Computed values

According to harmonic transition-state theory on RPBE//rev-vdW-DF2, the reaction Al(Me-amd)(C2H5)2* → Al(C2H5)2* + Me-amd* on Al/Ni-terminated NiAl(110) (Me-amd: N,N'-dimethylacetamidinate) (remark: the reactant is unbound in this method, so this means little) has a log10 of the forward rate constant in s⁻¹ at 200 °C of 10.0, a log10 of the forward rate constant in s⁻¹ at 300 °C of 10.6 and a log10 of the forward rate constant in s⁻¹ at 400 °C of 11.0.

According to r²SCAN+rVV10//rev-vdW-DF2, the reaction MoO(N(CH3)2)* → Mo(N(CH3)2)* + O* on Mo(321) (remark: this method puts whole depositions too far uphill) has a reaction energy relative to isolated adsorbed species, without coadsorbate interactions of 0.04 eV.

At the HSE06-D3(BJ)//r²SCAN+rVV10 level, the reaction O-[C4H12NSi]* + Hf(OtBu)4 → O-Hf(OtBu)3* + [C4H12NSi]OtBu (Hf(OtBu)4 = tetrakis(tert-butoxo)hafnium) at a full inhibitor layer of bis(dimethylamino)dimethylsilane (bound by SiMe2(NMe2)2 + H* → SiC4H12N* + C2H7N; 1.7 per nm²) on amorphous HfO2 surface bearing 6.7 OH groups per nm² (surface cell area 1.19 nm²) (remark: not checked against measurements; one patch of a glass that a learned potential made) shows a ΔE_rxn (separated reactants → adsorbed products) of -0.14 eV.

According to harmonic transition-state theory on r²SCAN+rVV10//rev-vdW-DF2, the reaction COOH* → CO* + OH* on Al/Rh-terminated RhAl(110) (remark: the same calculation in rev-vdW-DF2 missed its lab check on barriers; the saddle is mainly another motion than the bond's breaking) has a log10 of the forward rate constant in s⁻¹ at 200 °C of 6.4, a log10 of the forward rate constant in s⁻¹ at 300 °C of 7.6, a log10 of the forward rate constant in s⁻¹ at 400 °C of 8.5 and a log10 of the reverse rate coefficient in s⁻¹ per surface site at 300 °C, for unit coverages of the reacting species of -2.3.